formula	case	functional	remark	result
the reaction Al(CH3)2ClI* → Al(CH3)ClI* + CH3* on Al-terminated D023-ZrAl3(110)	-	r2SCAN+rVV10//rev-vdW-DF2	this method puts whole depositions too far uphill	reaction energy with each species adsorbed separately -0.44 eV
formation of CH3* and OH* from CH3OH* on molybdenum (321) precovered with C6H6 at an areal density of 1.2 × 10¹⁴ cm⁻²	1.67 nm² cell	rev-vdW-DF2	not checked against measurements	reaction energy with each species adsorbed separately -2.24 eV
low-cristobalite SiO2(101) with 4.9 single silanol groups per square nanometre	reaction O-H* + Mn(iPr-amd)2 → O-Mn(iPr-amd)* + HiPr-amd (first ligand exchange; iPr-amd = N,N'-diisopropylacetamidinato), 1.63 nm² cell	rev-vdW-DF2//r2SCAN+rVV10	not checked against measurements; a second program differs on some of this step's energies	reaction energy with both reactants and products at infinite separation -0.66 eV; reaction energy from separated reactants to adsorbed products, before desorption -1.42 eV; product desorption energy 0.76 eV
hydroxylated monoclinic ZrO2(-111), with 2.3 terminal OH, 2.3 bridging OH and 2.3 H2O per nm²	etch step *Zr + *OH + HF(g) + NH3(g) → *Zr-F + H2O(g) + NH3(g) (HF turning OH into H2O, with NH3 as the proton's relay), 1.33 nm² cell	r2SCAN+rVV10	not checked against measurements; the product is barely a minimum	reaction energy from separated reactants to adsorbed products -2.15 eV
Si0.5Ge0.5(100)-(2×1), with one H on each dimer atom	etch step (*Si)GeH3 + H(g) → *Si• + GeH4(g) (H• breaking the last Ge-Si back bond, from the Ge side; once the site has reacted with 2 H2), at a site with one Ge that starts bonded to H at 1.53, H at 1.53, H at 1.54 and Si at 2.40 Å, whose 2.40 Å bond breaks, 1.22 nm² cell	RPBE//r2SCAN+rVV10	not checked against measurements; may include the relief of strain in an etched pit; one random arrangement of the alloy	E_rxn (non-interacting products minus non-interacting reactants) -2.00 eV; reaction energy from separated reactants to adsorbed products -1.81 eV; desorption energy of the gas-phase product -0.19 eV
Si3H8* → SiH3SiH2SiH2* + H* on Ni/Si-terminated NiSi(111) with 1.3 iPr-amd per nm²	1.54 nm² cell, iPr-amd: N,N'-diisopropylacetamidinate	rev-vdW-DF2	not checked against measurements; an adsorbed state may be short-lived; only a state on top of the layer, and a chemisorbed one may have been missed; it may split as it lands	reaction energy with each species adsorbed separately -1.18 eV
(111) surface of germanium with every outermost atom terminated by a single fluorine atom	etch step (*Ge)3GeF + H(g) → (*Ge)2GeHF + *Ge• (H• breaking the Ge-Ge back bond), 1.25 nm² cell	RPBE//r2SCAN+rVV10	not checked against measurements; a structure isn't fully relaxed	reaction energy from separated reactants to product -0.97 eV
elementary step SiHOC(CH3)(CHC(CH3)(O))(ads) → acac(ads) + SiH(ads) on the Rh(100) surface	acac: acetylacetonate	r2SCAN+rVV10//rev-vdW-DF2	not checked against measurements	reaction energy with each species adsorbed separately -0.37 eV
elementary step OCFO* + * → CFO* + O* on Ir(100)	-	optB88-vdW//rev-vdW-DF2	not checked against measurements	reaction energy with each species adsorbed separately 0.04 eV
reaction CH* → C* + H* on Si-terminated tetragonal WSi2(112) precovered with 4.8 F per nm²	1.24 nm² cell	r2SCAN+rVV10//rev-vdW-DF2	not checked against measurements; the surface itself rearranges	reaction energy with each species adsorbed separately 1.18 eV
dissociation of adsorbed AlF2I into AlF2* and I* on Al-terminated NiAl(100)	-	optB88-vdW//rev-vdW-DF2	this method puts whole depositions too far uphill	reaction energy with each species adsorbed separately -0.07 eV
non-crystalline InGaZnO4	reaction Zn-O + CH3OH → Zn-OCH3 + H-O of one molecule with one Zn-O bond, mean over 3 typical bonds	PBE0-D3(BJ) on r2SCAN+rVV10 geometries	the same calculation in r2SCAN+rVV10 missed its lab check on reaction energies; a learned potential made the glass; the search is unsure in glasses with a metal; many such bonds gave no path; at some sites the attacked bond doesn't fully break; at some sites it includes a lasting rearrangement of the glass	reaction energy relative to the gas-phase molecule and the pristine glass (negative = exothermic) 2.38 eV
Si(110), with one H on each top Si atom	etch step (*Si)(*SiH)2SiI + I2(g) → (*SiH)2SiI2 + *SiI (I2 breaking the Si-Si back bond), 1.25 nm² cell	HSE06-D3(BJ)//r2SCAN+rVV10	not checked against measurements; a ligand bridges two atoms, which the equation doesn't show; other bonds change too	reaction energy from separated reactants to product 0.54 eV
W(110) clean surface	reaction WF4* → WF3* + F* (further dissociation; following WF6 → WF5* + F* and then WF5* → WF4* + F*; the grafted W is bonded to four W of the surface), 1.13 nm² cell	r2SCAN+rVV10	not checked against measurements	reaction energy ΔE -0.19 eV; ΔE_r to the product at the lowest-energy site found -0.31 eV
the reaction Ti(NH3)CpCl* → Ti(HCl)(NH2)(Cp)* on N/Ti-terminated TiN(100)	-	r2SCAN+rVV10//rev-vdW-DF2	this method puts whole depositions too far uphill	reaction energy with each species adsorbed separately 3.23 eV
AlH3Cl* → AlH2Cl* + H*, Al/Cu-terminated η2-CuAl(001), axes b < c < a	-	optB88-vdW//rev-vdW-DF2	this method puts whole depositions too far uphill	reaction energy with each species adsorbed separately 0.22 eV